- monoclinic Ni<sub>2</sub>Y<sub>2</sub>Si<sub>2</sub>C (space group C2/m, No. 12): r2SCAN meta-GGA occupied C 2p band centre relative to E<sub>F</sub> -3.73 eV
- tetragonal TiYSb (space group I4/mmm, No. 139): r2SCAN meta-GGA Sb 5p PDOS per atom integrated over occupied states 3.9, occupied Sb 5p band centre relative to E<sub>F</sub> -3.29 eV
- monoclinic C<sub>8</sub>H<sub>12</sub>Cu<sub>2</sub>O<sub>8</sub>P<sub>2</sub> (space group P2<sub>1</sub>/c, No. 14): r²SCAN+rVV10 minimum hydrogen–oxygen bond distance d<sub>min</sub> 0.99 Å, minimum hydrogen–carbon bond distance d<sub>min</sub> 1.08 Å, nearest-neighbour spacing d(C–C) 1.39 Å, minimum phosphorus–oxygen bond distance d<sub>min</sub> 1.54 Å, minimum copper–oxygen bond distance d<sub>min</sub> 1.92 Å
- NaTl-type CdLi (space group Fd-3m, No. 227): r2SCAN meta-GGA interband imaginary permittivity ε″ at 0.5 eV 47, interband imaginary permittivity ε″ at 0.75 eV 33, interband imaginary permittivity ε″ at 1 eV 14, interband imaginary permittivity ε″ at 1.25 eV 6.3, interband imaginary permittivity ε″ at 1.5 eV 3.6, interband imaginary permittivity ε″ at 2 eV 1.6
- tetragonal Ga<sub>3</sub>Ti (space group I4/mmm, No. 139): r2SCAN meta-GGA intensity reflection coefficient at 450 nm 58 %, intensity reflection coefficient at 550 nm 58 %, intensity reflection coefficient at 633 nm 56 %, intensity reflection coefficient at 650 nm 56 %
- triclinic Al<sub>2</sub>Ag<sub>6</sub>Mg<sub>3</sub> (space group P-1, No. 2): r2SCAN meta-GGA Ag 4d PDOS per atom integrated over occupied states 9.8, occupied Ag 4d band centre relative to E<sub>F</sub> -5.44 eV, Al 3p PDOS per atom integrated over occupied states 2.9, occupied Al 3p band centre relative to E<sub>F</sub> -3.33 eV
- triclinic manganese(III) fluoride (space group P-1, No. 2): HSE06 hybrid DFT theoretical min. direct gap 2.28 eV
- Sr3Zn9Ga2 (space group Immm): r2SCAN meta-GGA intensity reflection coefficient at 450 nm 67 %, intensity reflection coefficient at 550 nm 68 %, intensity reflection coefficient at 633 nm 67 %, intensity reflection coefficient at 650 nm 67 %
- ZrNbO4 (space group C2/m): r2SCAN meta-GGA V<sub>zz</sub> at the Zr nucleus 3.62 ×10²¹ V/m², EFG asymmetry (Zr) 0.05, size of the Zr NMR quadrupolar coupling C<sub>Q</sub> 15.4 MHz, maximum zirconium nuclear quadrupole resonance (NQR) frequency 4.62 MHz, V<sub>zz</sub> at the Nb nucleus -9.91 ×10²¹ V/m², EFG asymmetry (Nb) 0.78
- orthorhombic PbSr<sub>3</sub>S<sub>4</sub> (space group Pmmm, No. 47): r²SCAN shifted to the HSE06 gap with spin–orbit coupling theoretical absorption onset relative to the band gap 0.06 eV, photon energy hν at the 10 per micron onset of direct absorption 2.47 eV, α<sub>direct</sub> at λ = 589 nm 0.00 per μm, ideal PCE at 0.5 μm absorber thickness (direct transitions only) 17.4 %
- BaMnV2O8 (space group P-3): r²SCAN+U E<sub>hull</sub> 5 meV per atom, calculated density 4.16 g/cm^3
- tetragonal Al<sub>5</sub>Cu<sub>2</sub>Zr (space group I4/mmm, No. 139): r2SCAN meta-GGA dip position in the reflection spectrum 460 nm, reflectance at the dip 54 %
- tetragonal IrCrO<sub>4</sub> (space group I4<sub>1</sub>md, No. 109): HSE06 hybrid DFT theoretical min. direct gap 0.89 eV
- rhombohedral ZnCuRh<sub>2</sub>Sc<sub>4</sub> (space group R-3m, No. 166): r2SCAN meta-GGA average Bader volume per Sc atom 10.9 Å3, average Bader volume per Rh atom 26.8 Å3, average Bader volume per Cu atom 19.6 Å3, average Bader volume per Zn atom 20.0 Å3
- Rb2Sn2S5 (space group C2/c), 119Sn Mössbauer spectrum: r²SCAN+rVV10 Sn isomer shift δ (vs. CaSnO<sub>3</sub> or SnO<sub>2</sub>) 1.24 mm/s, quadrupolar splitting for Sn 0.52 mm/s, V<sub>zz</sub> at the Sn nucleus -6.20 ×10²¹ V/m², EFG asymmetry (Sn) 0.30
- Ba3PoSe2 (space group P-3m1): r²SCAN+rVV10 E<sub>hull</sub> 18 meV per atom, energy of cohesion 4.62 eV atom⁻¹, calculated density 5.52 g/cm^3, heat of formation with spin-orbit effects included -2.167 eV atom⁻¹
- cubic InRhFeTi (space group F-43m, No. 216): r2SCAN meta-GGA In 5s PDOS per atom integrated over occupied states 1.2, occupied In 5s band centre relative to E<sub>F</sub> -6.67 eV, In 5p PDOS per atom integrated over occupied states 2.6, occupied In 5p band centre relative to E<sub>F</sub> -3.13 eV
- hexagonal TiZr<sub>3</sub> (space group P6<sub>3</sub>/mmc, No. 194): r2SCAN meta-GGA average Bader volume per Zr atom 23.1 Å3, average Bader volume per Ti atom 18.4 Å3
- trigonal WTa<sub>2</sub>Te<sub>4</sub>Se<sub>2</sub> (space group P3m1, No. 156): HSE06 hybrid DFT magnitude of the largest Ta magnetic moment within atomic spheres 0.41 μB
- rhombohedral ScRb<sub>2</sub>IO<sub>6</sub> (space group R-3m, No. 166): HSE06 hybrid DFT theoretical min. direct gap 3.70 eV, theoretical E<sub>g</sub> (with SOC) 3.70 eV, theoretical minimum vertical band gap in the presence of SOC 3.70 eV
- YCuAuGe2 (space group I-4m2): r2SCAN meta-GGA abs. cross section per particle volume (small sphere in water, 400–700 nm) 15 μm²/μm³, abs. cross section per particle volume (small sphere in water, 700–1350 nm) 5.5 μm²/μm³
- rhombohedral Al<sub>4</sub>Rh<sub>3</sub> (space group R-3m, No. 166): r2SCAN meta-GGA unscreened plasma energy of the conduction electrons 5.45 eV, minimum unscreened plasma energy over polarizations 4.49 eV, energy of the lowest-lying plasmon 19.90 eV, LSPR quality factor −ε′/ε″ (λ = 633 nm) 0.23, fraction of incident sunlight absorbed by an opaque specimen 39 %, visible light transmittance of a 10 nm film 28 %
- Ba2Pd4ZnSb3 (space group P-4m2): r2SCAN meta-GGA total DOS at the Fermi energy calculated with SOC 0.48 per eV per atom
- monoclinic RhNi<sub>2</sub>Ge (space group P2<sub>1</sub>, No. 4): r2SCAN meta-GGA Ni 3d PDOS per atom integrated over occupied states 8.9, occupied Ni 3d band centre relative to E<sub>F</sub> -1.89 eV, Rh 4d PDOS per atom integrated over occupied states 8.4, occupied Rh 4d band centre relative to E<sub>F</sub> -3.06 eV, Ge 4s PDOS per atom integrated over occupied states 1.4, occupied Ge 4s band centre relative to E<sub>F</sub> -10.04 eV